First-principles data

tetragonal Ba$_{4}$SbTe$_{2}$I (space group I4/mmm) / DFT-PBEsol / orientationally averaged effective hole mass (harmonic average): 0.337 mₑ / Voigt–Reuss–Hill shear modulus: 15.87 GPa / aggregate Young's modulus Y (VRH): 40.18 GPa / elastic tensor component C$_{11}$: 74.55 GPa / elastic tensor component C$_{12}$: 7.49 GPa
tetragonal ordered ZnSi$_{0.5}$Ge$_{0.5}$Sb$_{2}$ (space group I-4) / hybrid DFT (HSE06) / orientationally averaged effective hole mass (harmonic average): 0.114 mₑ / enthalpy of mixing ΔH$_{mix}$ from the I-42d end members ZnGeSb$_{2}$ and ZnSiSb$_{2}$: 0.162 meV/atom